Relaxed structures from a DFT study of a Si vacancy near the interface of SiO2 on Si(111)

They can include metastable forms and reference structures, such as a clean host or a free molecule. Learned potentials proposed many of the starting structures, and made any amorphous part.

A periodic cell (H12O170Si363, charge +1, net moment 1 μB), relaxed in HSE06:
545
Lattice="11.5491 13.3358 0 -11.5491 13.3358 0 -0.2515 0.7446 30.4363" pbc="T T T"
Si -2.086 3.627 0.525
Si 7.571 13.523 0.644
Si -2.084 16.928 0.574
Si -0.161 0.242 0.699
Si 0.01 6.896 0.738
Si 3.732 6.907 0.748
Si -5.975 10.335 0.69
Si -1.987 10.256 0.68
Si 1.83 10.265 0.733
Si 5.579 10.317 0.688
Si -3.983 13.531 0.682
Si -0.133 13.599 0.7
Si -0.008 20.201 0.728
Si 3.722 20.243 0.732
Si -2 23.558 0.678
Si 1.81 23.562 0.697
Si 3.748 13.714 0.792
Si 1.911 16.774 0.75
Si 5.626 16.927 0.828
Si 1.923 3.448 0.884
Si -3.964 6.851 0.851
Si -7.814 13.71 0.906
Si -3.98 20.132 0.86
Si -6.064 16.82 1.118
Si -0.161 2.489 1.415
Si 7.55 9.125 1.35
Si -3.983 9.167 1.352
Si -9.746 12.471 1.414
Si -0.142 15.824 1.444
Si 7.601 15.784 1.386
Si 1.871 5.724 1.532
Si -1.96 5.799 1.472
Si -7.822 9.137 1.504
Si -0.079 9.132 1.498
Si 3.731 9.134 1.521
Si 9.493 12.441 1.471
Si -2.036 12.467 1.485
Si 1.826 12.508 1.451
Si 5.643 12.507 1.505
Si -3.982 15.775 1.46
Si 1.867 19.038 1.493
Si -1.974 19.11 1.49
Si -0.09 22.437 1.483
Si -5.902 12.507 1.556
Si -5.942 19.104 1.629
Si 5.637 19.142 1.586
Si 3.78 15.823 1.762
Si -7.956 15.704 2.128
Si -0.397 2.633 3.715
Si -1.984 5.784 3.821
Si -7.794 9.146 3.85
Si -3.944 9.149 3.752
Si -0.076 9.139 3.846
Si 7.591 9.123 3.751
Si -9.744 12.405 3.757
Si 9.516 12.434 3.816
Si -2.015 12.475 3.839
Si 1.836 12.49 3.821
Si -3.96 15.794 3.836
Si -0.109 15.819 3.821
Si 7.619 15.821 3.762
Si -1.983 19.116 3.843
Si -0.091 22.442 3.825
Si 1.889 5.781 3.883
Si 3.767 9.143 3.867
Si -5.869 12.491 3.9
Si 5.676 12.483 3.856
Si 1.856 19.099 3.852
Si 5.667 19.156 3.913
Si 3.776 15.82 4.047
Si -5.898 19.121 3.952
Si -8.041 15.661 4.497
Si -3.919 4.695 4.605
Si -2.012 8.037 4.596
Si 1.847 8.023 4.635
Si -5.847 8.059 4.63
Si 7.594 11.332 4.603
Si -7.806 11.385 4.635
Si -3.929 11.352 4.623
Si -0.082 11.371 4.618
Si 3.751 11.375 4.639
Si 9.499 14.642 4.638
Si -2.024 14.692 4.638
Si -3.924 18.022 4.624
Si 1.842 21.342 4.61
Si -2.032 21.356 4.593
Si -0.095 24.677 4.594
Si -0.039 4.714 4.686
Si 5.689 8.035 4.653
Si -5.874 14.689 4.745
Si 1.807 14.691 4.667
Si 5.732 14.684 4.674
Si -0.073 18.019 4.653
Si 3.768 18.05 4.732
Si 3.75 4.663 4.798
Si -9.44 14.86 6.684
Si -0.041 24.737 6.935
Si -3.903 4.713 6.961
Si -0.043 4.708 7.025
Si -1.996 8.038 6.967
Si 1.867 8.047 6.984
Si -5.834 8.06 6.984
Si 5.736 8.082 7.002
Si -7.77 11.392 6.989
Si -3.903 11.359 6.979
Si -0.069 11.379 6.974
Si 3.781 11.385 6.997
Si 7.647 11.372 6.963
Si -1.964 14.71 6.992
Si 1.852 14.701 7.02
Si 5.759 14.704 7.014
Si 9.601 14.721 6.976
Si -0.055 18.043 6.999
Si -3.891 18.059 6.978
Si -1.985 21.395 6.962
Si 1.863 21.369 6.961
Si 3.82 4.788 7.105
Si -5.748 14.699 7.067
Si 3.786 18.053 7.054
Si -11.459 13.678 7.563
Si 1.855 23.595 7.74
Si -1.983 3.608 7.753
Si 1.911 3.62 7.766
Si -3.916 6.935 7.768
Si -0.057 6.946 7.764
Si 3.811 7.004 7.81
Si -5.837 10.279 7.771
Si -1.979 10.258 7.771
Si 1.849 10.266 7.762
Si 5.722 10.296 7.781
Si -7.714 13.627 7.757
Si -3.847 13.567 7.802
Si -0.065 13.586 7.8
Si 3.805 13.607 7.784
Si 7.684 13.583 7.768
Si -5.798 16.949 7.786
Si -1.981 16.937 7.766
Si 1.858 16.929 7.794
Si 5.736 16.936 7.763
Si -3.9 20.285 7.779
Si -0.06 20.276 7.756
Si 3.791 20.284 7.775
Si -1.965 23.625 7.752
Si -11.553 13.632 9.994
Si -1.98 3.609 10.099
Si 1.88 3.594 10.119
Si -3.915 6.939 10.133
Si -0.047 6.942 10.121
Si 3.803 6.957 10.145
Si -5.834 10.277 10.126
Si -1.979 10.268 10.136
Si 1.844 10.254 10.113
Si 5.722 10.284 10.134
Si -7.758 13.621 10.13
Si -3.889 13.581 10.142
Si 3.8 13.609 10.149
Si 7.661 13.587 10.113
Si -5.791 16.947 10.122
Si -1.979 16.945 10.111
Si 1.864 16.934 10.138
Si 5.746 16.937 10.104
Si -3.903 20.285 10.14
Si -0.047 20.279 10.114
Si 3.793 20.275 10.119
Si -1.968 23.619 10.113
Si 1.845 23.589 10.092
Si -0.078 13.587 10.154
Si -0.059 2.49 10.854
Si -1.972 5.837 10.881
Si 1.884 5.824 10.897
Si -0.071 9.148 10.949
Si -7.771 9.164 10.872
Si -3.903 9.169 10.913
Si 3.784 9.179 10.893
Si -9.687 12.476 10.852
Si -5.827 12.495 10.918
Si 1.861 12.469 10.89
Si 5.734 12.497 10.93
Si 9.604 12.516 10.876
Si -3.879 15.808 10.897
Si -0.072 15.824 10.894
Si 7.665 15.808 10.879
Si -7.722 15.861 10.887
Si 3.817 15.857 10.888
Si 5.706 19.148 10.906
Si -5.832 19.16 10.919
Si -1.967 19.173 10.889
Si 1.876 19.159 10.91
Si -3.89 22.519 10.91
Si -0.069 22.487 10.936
Si -1.996 12.477 10.974
Si -0.064 2.488 13.201
Si -1.956 5.841 13.227
Si 3.776 9.168 13.226
Si -9.709 12.456 13.203
Si 1.847 12.451 13.233
Si -3.871 15.804 13.241
Si -0.07 15.826 13.234
Si 7.677 15.804 13.225
Si -7.715 15.886 13.232
Si 3.831 15.884 13.232
Si -1.953 19.177 13.235
Si 3.77 22.496 13.209
Si 1.891 5.82 13.26
Si -0.088 9.138 13.324
Si -3.901 9.173 13.273
Si -5.837 12.497 13.286
Si -2.03 12.489 13.342
Si 5.723 12.498 13.292
Si 9.547 12.508 13.274
Si -5.844 19.143 13.274
Si 5.698 19.137 13.263
Si 1.887 19.158 13.27
Si -3.891 22.515 13.268
Si -0.088 22.476 13.313
Si -9.647 14.715 13.823
Si 1.902 14.715 13.838
Si -3.873 4.702 13.923
Si -5.845 8.05 13.935
Si 5.714 8.058 13.94
Si -3.869 18.04 13.936
Si -0.04 4.706 14.001
Si 1.88 8.04 14.043
Si -7.775 11.367 14.007
Si 3.787 11.371 14.029
Si -5.817 14.745 14.021
Si 5.733 14.748 14.016
Si -0.041 18.044 14.023
Si 1.876 21.377 14.044
Si -0.101 24.718 14.049
Si -2.027 8.021 14.132
Si -0.102 11.376 14.071
Si 7.624 11.376 14.146
Si -1.962 14.726 14.121
Si 9.594 14.73 14.091
Si -2.023 21.359 14.13
Si -3.953 11.363 14.175
Si -7.765 18.073 14.175
Si 3.781 18.07 14.177
Si -9.613 14.687 16.104
Si 1.938 14.688 16.119
Si -5.853 8.045 16.249
Si -3.849 17.999 16.248
Si 7.697 18.001 16.235
Si -0.014 4.715 16.349
Si 5.7 8.047 16.253
Si 1.884 8.042 16.395
Si -7.812 11.349 16.354
Si -0.17 11.369 16.426
Si 3.745 11.354 16.373
Si -5.826 14.753 16.365
Si 5.726 14.755 16.358
Si -0.014 18.052 16.369
Si 1.881 21.377 16.396
Si -0.172 24.705 16.409
Si -2.069 7.956 16.529
Si -1.937 14.747 16.511
Si 9.616 14.749 16.484
Si -2.069 21.29 16.527
Si -4.006 11.341 16.593
Si 7.558 11.342 16.571
Si -7.772 18.077 16.617
Si 3.777 18.076 16.619
Si -11.469 13.629 17.043
Si -7.745 13.588 17.014
Si 3.81 13.595 17.026
Si 1.821 3.457 17.133
Si -4.096 6.795 17.145
Si 1.771 10.281 17.09
Si 0.08 13.63 17.059
Si 1.824 16.792 17.148
Si -5.745 16.986 17.149
Si 5.807 16.986 17.145
Si 1.767 23.615 17.083
Si -1.926 3.684 17.215
Si -0.032 6.928 17.157
Si -3.933 13.647 17.175
Si 7.624 13.646 17.15
Si -1.926 17.019 17.237
Si -4.097 20.13 17.155
Si -0.035 20.266 17.166
Si 3.859 7.06 17.291
Si -5.991 10.159 17.258
Si -2.064 10.181 17.301
Si 5.568 10.161 17.259
Si 3.857 20.394 17.291
Si -2.06 23.512 17.295
H -7.808 13.622 18.492
H 3.759 13.64 18.504
O -10.988 13.8 18.619
O 0.561 13.802 18.635
O 1.525 3.002 18.708
O -4.641 6.473 18.692
O 1.654 10.309 18.72
O 1.537 16.336 18.724
O -4.646 19.81 18.701
O 1.646 23.645 18.713
O -4.118 13.858 18.798
O 7.444 13.851 18.774
O -5.411 17.223 18.756
O 6.145 17.222 18.75
O -1.815 3.917 18.852
O 4.144 7.452 18.891
O 5.266 9.849 18.872
O -6.299 9.852 18.869
O -2.027 10 18.948
O -1.813 17.25 18.874
O 4.141 20.785 18.892
O -2.024 23.319 18.943
Si 0.186 6.819 19.488
Si -10.343 14.975 19.528
Si 1.209 14.975 19.543
Si 0.181 20.157 19.496
Si -4.99 18.516 19.646
Si 6.565 18.517 19.638
Si -7.002 8.73 19.837
Si 4.555 8.73 19.838
H 1.229 5.837 19.86
H 1.228 19.178 19.864
O -1.274 6.269 20.028
O -1.274 19.603 20.045
O 0.625 8.28 20.092
Si 1.629 9.561 20.142
O 7.959 11.684 20.125
O 0.616 21.62 20.098
Si 1.623 22.9 20.138
Si -2.018 4.825 20.189
O -3.588 11.702 20.153
Si -3.521 13.309 20.178
Si 8.03 13.29 20.153
O -8.996 14.45 20.246
Si -2.023 18.161 20.209
O -2.001 13.802 20.344
O 9.549 13.781 20.331
O 2.55 14.439 20.265
O -3.609 4.922 20.441
Si -2.655 10.405 20.381
O -3.615 18.259 20.449
Si -2.655 23.728 20.374
O 3.16 9.201 20.505
O 3.152 22.536 20.503
O 0.135 1.9 20.701
O 0.139 15.245 20.715
O -6.236 18.703 20.677
O 5.318 18.71 20.666
O -3.56 9.247 21.04
O -6.009 8.486 21.115
O 5.545 8.48 21.117
O -3.555 22.576 21.051
O 1.124 10.636 21.224
O 1.123 23.979 21.218
O -1.488 10.717 21.428
O -4.334 13.887 21.414
O 7.202 13.858 21.381
Si -0.895 14.229 21.431
Si 10.649 14.222 21.417
O -1.49 24.057 21.418
O -1.413 4.149 21.504
O -6.782 14.746 21.545
O -1.432 17.489 21.533
O 4.761 14.737 21.56
Si -8.379 14.813 21.685
Si 3.165 14.805 21.704
O -0.139 12.896 21.925
O -0.142 26.231 21.926
Si -4.831 9.145 22.036
Si 6.72 9.138 22.044
Si -0.11 11.285 22.015
Si -0.113 24.621 22.01
O -8.844 16.302 22.129
O 2.701 16.296 22.142
Si -6.366 18.829 22.286
Si 5.188 18.836 22.275
Si -5.53 14.222 22.404
Si 6.033 14.218 22.39
O 1.392 6.822 22.588
O -5.245 10.595 22.615
O 6.302 10.591 22.615
O 10.024 15.105 22.628
O 1.393 20.141 22.581
O -4.912 6.071 22.677
O -1.511 15.106 22.651
O -4.916 19.396 22.688
O 3.938 6.429 22.769
O -8.898 13.78 22.826
O 2.642 13.777 22.848
O 3.942 19.768 22.763
Si -1.124 3.334 22.85
Si -1.126 16.675 22.877
H 0.602 20.537 22.948
H 0.603 7.219 22.955
O -6.446 17.424 23.082
O 5.115 17.427 23.063
O 0.411 3.433 23.244
O -5.976 12.944 23.248
O 5.6 12.957 23.267
O 0.411 16.797 23.259
O -4.423 8.381 23.425
O 6.588 15.327 23.408
O -4.433 21.707 23.435
Si 1.975 3.387 23.518
O 0.01 10.836 23.548
O -5.015 15.309 23.464
Si 1.975 16.728 23.529
O 0.006 24.167 23.542
Si 2.546 6.338 23.615
Si 2.551 19.672 23.611
Si 6.036 11.549 23.88
Si -5.521 11.55 23.878
Si -4.517 6.878 24.001
Si -4.525 20.203 24.013
O -1.885 3.989 24.099
O 2.431 4.804 24.076
Si 5.977 16.605 24.149
O -1.89 17.313 24.134
O 2.452 18.141 24.082
Si -5.603 16.608 24.188
Si -9.282 14.034 24.384
Si 2.257 14.039 24.406
O -3.124 6.31 24.628
O -10.797 13.576 24.645
O -9.219 15.622 24.646
O -3.135 19.634 24.645
O 0.741 13.59 24.672
O 2.324 15.628 24.66
O -6.745 11.046 24.795
O 4.806 11.056 24.796
O -4.358 17.38 24.835
O 7.204 17.392 24.813
O 7.322 11.727 24.863
O -4.24 11.75 24.865
H -1.706 13.098 24.887
H 9.85 13.151 24.937
O 2.355 7.144 25.018
Si 0.707 10.579 24.967
O 2.287 10.872 24.962
O 2.351 20.484 25.008
Si 0.703 23.914 24.962
O 2.283 24.205 24.963
Si -2.915 4.743 25.05
Si -2.928 18.068 25.079
O -5.753 19.943 25.062
O 5.807 19.965 25.052
O 0.565 9.019 25.309
O -8.249 13.242 25.338
O 0.557 22.355 25.306
O 3.294 13.245 25.354
O -6.586 16.248 25.419
O 5.001 16.201 25.371
Si -8.015 11.659 25.578
Si 3.535 11.662 25.582
Si -0.45 13.061 25.631
Si -0.42 26.41 25.639
O -0.01 11.545 26.044
O -0.011 24.884 26.039
Si 1.45 7.928 26.1
Si 1.443 21.262 26.093
Si 7.516 11.944 26.456
Si -4.043 11.951 26.461
O -2.45 4.622 26.596
O -2.479 17.955 26.63
Si -5.826 19.617 26.649
Si 5.727 19.617 26.633
O -2.636 11.285 26.913
O 8.914 11.27 26.918
O -4.093 13.507 26.88
O 7.484 13.509 26.85
O -0.594 13.969 26.948
Si 5.08 16.6 26.932
O 0.322 7.122 26.965
O 11.064 13.981 26.962
Si -6.478 16.622 26.985
O 5.778 18.058 27.039
O 0.313 20.453 26.954
O -5.75 18.067 27.09
O -4.518 7.035 27.171
O 2.439 8.573 27.212
O 3.751 11.444 27.174
O -7.799 11.454 27.174
O -4.535 20.406 27.167
O 2.434 21.906 27.202
O 4.344 6.807 27.267
O -5.206 11.195 27.257
O 6.346 11.21 27.262
O 4.357 20.157 27.257
O 3.634 16.652 27.622
O -5.647 15.475 27.744
O 5.932 15.484 27.717
O -7.909 16.695 27.713
O -0.602 3.156 27.831
O -0.934 9.364 27.814
O -3.074 15.702 27.803
O 8.511 15.701 27.777
O -0.641 16.478 27.848
O -0.942 22.687 27.812
Si -2.13 3.682 27.871
Si 7.298 14.676 27.947
O 1.553 15.117 27.93
Si -2.163 17.014 27.908
Si 3.73 8.067 28.041
Si -6.56 10.834 28.014
Si 4.993 10.824 28.009
Si -4.279 14.672 27.98
Si 3.726 21.407 28.033
Si -0.005 1.671 28.087
O -2.09 7.04 28.113
Si -0.654 7.777 28.085
O -6.719 9.236 28.092
O 4.844 9.223 28.074
Si -2.252 10.266 28.104
Si -0.043 14.986 28.054
O -9.955 15.14 28.089
O -2.107 20.367 28.106
Si -0.667 21.098 28.076
Si -2.255 23.591 28.112
Si -3.586 7.62 28.31
O -3.485 9.228 28.288
Si -3.599 20.951 28.322
O -3.49 22.56 28.324
Si 2.676 15.968 28.71
Si -8.828 16.015 28.838
O -2.372 4.404 29.31
O 7.299 14.079 29.446
O -2.401 17.721 29.354
O -0.516 1.076 29.501
O 0.001 7.6 29.547
O 3.361 7.64 29.545
O -2.085 11.098 29.475
O -6.483 11.385 29.524
O 5.06 11.359 29.523
O -4.273 14.083 29.482
O -0.457 14.385 29.495
O -0.014 20.912 29.537
O 3.349 20.966 29.531
O -2.082 24.431 29.477
O 3.489 14.904 29.634
O 1.971 17.14 29.6
H 1.577 24.259 29.642
O 2.029 3.846 29.743
O -4.278 7.204 29.692
H 1.595 10.972 29.679
O -4.299 20.511 29.694
O -7.993 14.989 29.78
H 5.23 17.693 29.784
H -6.663 17.471 30.108
